Calculated properties

Formula & Space group & Theory & Remark & Effective mass of electrons [m₀] \\
\hline
In4GaAs5 & I-4 & r²SCAN & doubtful: the gap is so narrow that the bands may be inverted & 0.01 \\
La2SeSCl2 & Pmn21, #31 & HSE & - & 0.62 \\
H2GaBr5 & P1, #1 & rVV10 & - & 0.58 \\
SnSi2P3 & P1 & HISS & doubtful & 0.29 \\
Ga2Al2Te5Se & Cm, #8 & r²SCAN+D3(BJ) & doubtful & 0.43 \\
Y2C3N6 & C2/m, #12 & DFT-LDA & - & 0.76 \\
HgMg5S3Se3 & P3m1, #156 & GGA-PBEsol & - & 0.19 \\
GaAl3SbAs3 & Pmm2, #25 & GGA-PBEsol & - & 0.13 \\
GaBrI2 & P-1 & rVV10 & - & 0.88 \\
InAl3P2Sb2 & C2 & r²SCAN+SOC & - & 0.36 \\
Cs2AcLaS3O & Pm, #6 & BLYP & doubtful & 0.47 \\
Cd2HgZnSe4 & Cm, #8 & WC & doubtful: the gap is so narrow that the bands may be inverted & 0.03 \\
MgCdNb2S7 & C2, #5 & r²SCAN+rVV10 & - & 0.48 \\
Al7P3As4 & R3m & GGA-PBEsol & - & 0.33 \\
CdMg5S5Se & P3m1, #156 & GGA-PBEsol & - & 0.24 \\
Cd2HgSeTe2 & Cm, #8 & r²SCAN & - & 0.05 \\
MgZnCdSSe2 & Cc, #9 & r²SCAN+SOC & - & 0.18 \\
CdHgSeS & Cc & HSE & - & 0.08 \\
CdHg3Se2STe & Cm & HSE12+SOC & - & 0.04 \\
BaPb3S4 & Cmmm, #65 & GGA-PBEsol & doubtful & 0.16 \\
Hf2Se4BrCl3 & P1, #1 & r²SCAN+D3(BJ) & - & 0.94 \\
In3Al2Ga2SbAs6 & Cm, #8 & r²SCAN & - & 0.05 \\
CsAuMnTe2 & Cmme, #67 & r²SCAN+rVV10 & not the ground state; doubtful & 0.81 \\
Ga2Si2O7 & C2/m, #12 & TASK & - & 0.45 \\
Pb5Se4Te & R-3m, #166 & DFT-LDA & doubtful & 0.12 \\
K3Rh3TeSe5 & Cm, #8 & r²SCAN & doubtful & 0.33 \\
ZrPt3S8 & P-3m1, #164 & BEEF-vdW & doubtful: it relaxed to a cell whose proportions differ from the given one's by over 8% & 0.56 \\
Rb3LuBr5Cl & P1 & r²SCAN+D4 & - & 0.41 \\
Sc2CF2 & P-3m1, #164 & rVV10 & - & 0.63 \\
TlInH2S2 & P-1 & SOGGA & - & 0.27 \\
Mg2PbSe4 & I-42m & HSE & doubtful & 0.65 \\
CuGaSeTe & Cc, #9 & HISS & - & 0.13 \\